formula  space group  system  method  remark  result
the aqueous cleavage of the Si-Ge bond of Si(OH)3-GeH3 (a cluster model of SiGe) by OH⁻ with N(CH3)4⁺  -  3 further explicit waters, etchant at 1 mol/L, its parts already together, associative path  ωB97M-V/SMD//B3LYP-D4  this method missed its lab check; the change with temperature is unreliable; ωB97M-V's barriers for Ge and SiGe are far above those from measured etch rates  ΔG‡ at 80 °C (maximum rise in G from the reactants or any prior minimum) 58.1 kJ mol⁻¹; log10 of the pseudo-first-order Eyring rate constant per bond in s⁻¹ at 80 °C and 1 mol/L preassociated etchant 4.3
SiHBr2_ad → SiBr2_ad + H_ad on the (010) facet of ScSi terminated by both Sc and Si (axis lengths c < a < b)  -  -  harmonic transition-state theory on RPBE//rev-vdW-DF2  only an estimate, as no saddle converged  lg(k_rev/s⁻¹) at 300 °C, site-normalised, unit coverages 8.6
Ru  P6_3/mmc, no. 194  cleavage along a (0001) plane doped with Ni at Ru sites, 1 Ni per 4 primitive in-plane unit cells (planar density 3.95 × 10¹⁴ cm⁻²), electrically neutral cell, fracture plane between layers initially 2.13 Å apart  r2SCAN  -  rigid decohesion energy at an opening of 2.2 Å 5.052 J/m^2; decohesion energy for complete rigid separation 5.531 J/m^2
MoC  P-6m2  Mn migration by the vacancy mechanism, on C's site, paired with a vacancy of C, rich limits set by the pure elements or spontaneous vacancies, ignoring other compounds  PBEsol on r2SCAN geometries  the same calculation in r2SCAN missed its lab check; diffusion in real samples may be far faster  diffusion activation energy at the equilibrium vacancy concentration under Mo-rich conditions 3.81 eV; diffusion activation energy at the equilibrium vacancy concentration under C-rich conditions 4.26 eV
In-Zn-O in the amorphous phase (In:Zn at. ratio 1:2)  -  Zn atom (bonded to 4 O; 1.89 Å from the defect) at an O vacancy (charge +2; the missing O was bonded to 2 In and 2 Zn; nearest metals Zn at 1.9 Å, In at 1.9 Å, Zn at 2.0 Å, In at 2.5 Å and Zn at 3.0 Å)  r2SCAN  such values missed their lab check; a learned potential made the glass  ⁶⁷Zn quadrupolar coupling constant C_Q -18.6 MHz; EFG asymmetry parameter η 0.30
amorphous indium gallium zinc oxide with an atomic ratio of In:Ga:Zn = 1:1:2  -  O atom (bonded to 1 In, 1 Ga and 2 Zn; 3.74 Å from the defect) at an O vacancy (charge +2; the missing O was bonded to 1 Ga and 3 Zn; nearest metals Zn at 2.1 Å, Zn at 2.3 Å, Ga at 2.9 Å, Zn at 2.9 Å and Zn at 3.4 Å)  r2SCAN  such values missed their lab check; a learned potential made the glass; the sign means little, as η is near 1  nuclear quadrupole coupling constant C_Q of ¹⁷O -3.01 MHz; EFG asymmetry parameter η 0.95
wurtzite AlN  P63mc  Hf on Al's site next to interstitial H, charge -1, spin 1/2, about C1 symmetry, nucleus: Al with 4 N at 1.87 to 1.90 Å, 5.25 Å from the atom with the most spin  HSE06  rough, as it's sensitive to the k-mesh; the isotropic part lacks core polarization  ²⁷Al isotropic hyperfine coupling constant 31.8 MHz; axial part b of the aluminum-27 hyperfine interaction (A∥ = A_iso + 2b) 1.19 MHz
BN  F-43m, no. 216  substitutional Mg on the B site complexed with substitutional S on the N site, charge 0, atom: B with 3 N at 1.54 to 1.55 Å and 1 S at 1.78 Å, 1.8 Å from the defect  r2SCAN  -  ground-state partial charge on boron from Bader analysis 2.12 e; change in B Bader charge relative to the perfect crystal -0.07 e
Cu2O  Pn-3m, no. 224  substitutional N on the O site complexed with the H interstitial, charge 0, Cs symmetry, local vibrational mode: the 2nd highest of 5, a bend or wag of H across its bond to N  PBEsol at r2SCAN's lattice  the structure may be metastable in r2SCAN  harmonic frequency ω 844 cm-1
Ti-substituted ZnO (P63mc, Zn-site dopant fraction 6.25%, dopant concentration 2.6×10²¹ cm⁻³)  -  periodic array of neutral dopants, at the undoped r2SCAN lattice, a competing form, site symmetry 3m  r2SCAN  not checked against measurements  energy relative to the preferred form with site symmetry m 0.12 eV; interatomic distance from Ti averaged over its first nearest neighbors (1NN) 1.946 Å; minimum nearest-neighbour distance of Ti 1.944 Å; longest Ti nearest-neighbor bond length 1.950 Å; Ti off-centering distance 0.06 Å; M_tot per dopant 1.06 μB
4H-SiC  P6_3mc, no. 186  C-on-Si antisite complexed with substitutional Mg on the Si site, 4H polytype, charge +1, spin 3/2, on the hexagonal site of Si and the quasi-cubic site of Si, about Cs symmetry, nucleus: Mg with 4 C at 2.13 to 2.24 Å, part of the defect, 3.02 Å from the atom with the most spin  HSE06  the isotropic part lacks core polarization  smallest-magnitude principal value of the ²⁵Mg hyperfine tensor 7.61 MHz; intermediate-magnitude principal value of the ²⁵Mg hyperfine tensor 8.11 MHz; magnesium-25 hyperfine interaction along the principal axis of strongest coupling 10.6 MHz
SiHI2 adsorbed on Ni/Si-terminated NiSi(111) precovered with 1.9 acac per nm²  -  1.54 nm² cell, acac: acetylacetonate  r2SCAN+rVV10//rev-vdW-DF2  the same calculation in rev-vdW-DF2 missed its lab check on clean surfaces  ΔE_f (vs. HI(g), SiH4(g), H2(g)) -2.62 eV